Calculated properties

- BaLaSmCuO₅ (Cmmm): r²SCAN+rVV10 (remark: 4f moments left out; the magnetic order is undecided) net magnetization 0.11 μB per atom
- BaGa₂SiS₆ (P1): hybrid DFT (HSE06) net magnetization 0.00 μB per atom
- LuTa₇O₁₉ (P-6c2): hybrid DFT (HSE06) calculated band gap Eg 4.86 eV
- Cu₄Zn₃Ga (P4/mmm): r²SCAN, from the optical spectrum ωp,intra 9.03 eV
- ErBO₃ (erbium orthoborate) (C2/c): r²SCAN+rVV10 formation energy from the elements -3.45 eV atom⁻¹
- NaSr₃ (Pm-3m): DFT (r2SCAN) formation energy from the elements 0.05 eV atom⁻¹
- TiV₂Cr(114) surface (Immm): DFT (r2SCAN) surface formation energy 2.40 J/m2
- DyCo₃Si₂ (Imma): DFT (r2SCAN) modulus of rigidity 119 GPa, Young's modulus (Y) 294 GPa
- CoNi₂(001) surface (Immm): DFT (r2SCAN) surface formation energy 2.56 J/m2
- Si₂Te (Cmcm): r²SCAN+D4 (remark: without spin-orbit coupling) calculated band gap Eg 0.00 eV
- PrAu₉Zn₃ (C2/m): DFT (r2SCAN) formation energy from the elements -0.36 eV atom⁻¹
- Sr₂Ni₃Si₂ (Pmma): DFT (r2SCAN) K0 76 GPa
- Zn₃In₂O₆ (P1): DFT (r2SCAN) calculated Kane energy EP of the lowest direct interband transition 1.57 eV
- Sc₃IrC₄ (C2/m): DFT (r2SCAN) formation energy from the elements -0.62 eV atom⁻¹
- Ca₃ZnAl₄O₁₀ (Pca2₁): hybrid DFT (HSE06) calculated band gap Eg 5.39 eV
- Sr₂PrSbO₆(11-2) surface (P2₁/c): DFT (r2SCAN) surface formation energy 1.13 J/m2
- Al₄GeSb₂Te (I-42m): r²SCAN+rVV10 κ_lat along the a axis at 300 K from the phonon Boltzmann equation in r2SCAN 28.82 W m⁻¹ K⁻¹, κL along b at 300 K (r2SCAN, phonon BTE) 28.82 W m⁻¹ K⁻¹, lattice thermal conductivity along the c axis at 300 K (BTE, r2SCAN) 27.08 W m⁻¹ K⁻¹, phonon mean free path at 50% cumulative lattice thermal conductivity at 300 K (BTE, r2SCAN) 324.4 nm, isotopically pure average lattice thermal conductivity at 300 K (r2SCAN, BTE) 29.42 W m⁻¹ K⁻¹, Γ_4ph/Γ_total of heat-carrying phonons at 300 K (r2SCAN, BTE) 11.5 %
- Y₂AuTe (Cmcm): r²SCAN+rVV10 modulus of rigidity 34 GPa, Young's modulus (Y) 89 GPa
- SnS₂ (tin disulfide) (Fd-3m): hybrid DFT (HSE06) net magnetization 0.00 μB per atom
- NiGeO₂ (P1): r²SCAN+U lowest zone-center optical phonon frequency 86 cm^-1
- Ho₂FeAl₃(11-23) surface (R-3m): r²SCAN+rVV10 surface formation energy 1.62 J/m2
- Zr₂Mn₃Ir (P6₃/mmc): DFT (r2SCAN) net magnetization 0.00 μB per atom
- BeAl2SiN4 (Pmn21): G₀W₀@r²SCAN, before the exciton calculated G₀W₀ quasiparticle gap (excitonic effects neglected) 7.24 eV
- Sr₄BiNTe (I4mm), temperature: 600, carriers: holes, doping: 19: phonons at Γ and the response to a field (r²SCAN+rVV10) ε_static as supplied to AMSET 17.6, effective PO phonon energy ħω_PO 24 meV
- SnVO₄ (I4₁md), temperature: 300: Boltzmann equation in r²SCAN+U (remark: without scattering by spins) Tr(κph)/3 at 300 K from the phonon Boltzmann equation at the r2SCAN+U level 4.82 W m⁻¹ K⁻¹, lattice thermal conductivity along the least conductive direction at 300 K (BTE, r2SCAN+U) 4.73 W m⁻¹ K⁻¹, r2SCAN+U Boltzmann-transport phonon thermal conductivity anisotropy factor (highest/lowest direction) at T = 300 K 1.05
- NdZnSbO (P4/nmm), temperature: 300: Boltzmann equation in r²SCAN r²SCAN-calculated mean κph at 300 K 3.5 W m⁻¹ K⁻¹, κ_lat along the lowest-conductivity axis (T = 300 K, BTE, r²SCAN) 1.99 W m⁻¹ K⁻¹, κL,max/κL,min at 300 K (r2SCAN, BTE) 2.10, mean phonon Γ/ω at 300 K (r2SCAN BTE) 2.47 %, off-diagonal fraction κOD/κL at 300 K (BTE, r2SCAN) 3.75 %
- Gd3Cu3Sb4 (I-43d): hybrid DFT (HSE06) calculated band gap Eg 0.45 eV
- Cu2ZnSiTe2S2 (C2): derived from AMSET without the carriers' screening of phonons (r²SCAN's bands fitted to HSE06's, with spin-orbit coupling), and from the phonons' Boltzmann equation (r²SCAN) peak p-type ZT at 600 K with the lattice thermal conductivity scaled from 300 K 0.356
- SmB₆O₈[B(OH)₃](OH)₅ (P-1): r²SCAN+rVV10 K0 41 GPa
- Ba₄In₆O₁₃ (Iba2): DFT (r2SCAN) net magnetization 0.00 μB per atom
- NdMo₆Se₄S₄ (R3), spin polarisation off: r²SCAN+rVV10 atomic volume 19.6 A^3/atom
- CaCd₃Se₄ (I-42m): r²SCAN+rVV10 volumetric mass density 4.81 g/cm3, E_hull (compound itself excluded from the hull) 105 meV/atom, cohesive energy per atom 3.15 eV atom⁻¹